[r2SCAN] TlIn2GaTe4 (I222, #23): volume = 32.6 Å³ per atom
[r2SCAN+rVV10] CdMnSe2 (I-42d, #122): volume = 26.4 Å³ per atom
[PBE] CaLaScO4 (Cmc21, #36): volume = 14.4 Å³ per atom
[HSEsol] Cs2AlH3 (P63mc, #186): energy of formation = -0.21 eV per atom
[r2SCAN+rVV10] molybdic anhydride (P21/c, #14): density = 4.63 g/cm³, energy above competing phases = -40 meV/atom, cohesive energy = 5.73 eV/atom [lab value: MoO3 (Pnma): density 4.69 g/cm³ (298 K); MoO3 (rhombic, Pnma): cohesive energy 5.5367 eV per atom (0 K)]
[PBE] 3R-niobium(IV) selenide: energy of formation = -0.87 eV per atom
[r2SCAN] ZrCo4Au (F-43m): density = 10.79 g/cm³, energy above competing phases = 47 meV/atom, cohesive energy = 4.86 eV/atom, states at Fermi level = 1.01 per eV per atom
[r2SCAN+rVV10] Cs2P2S6 (Immm, #71): net moment = 0.00 μB per atom
[r2SCAN] NdOs2P2 (I4/mmm, #139) (remark: 4f moments left out): net moment = 0.00 μB per atom
[r2SCANh] wolframite-type gallium orthotantalate: volume = 10.5 Å³ per atom
[r2SCAN+U] MnReCl6 (R-3, #148): volume = 22.7 Å³ per atom
[r2SCANh] MnH2 (Fm-3m): net moment = 1.23 μB per atom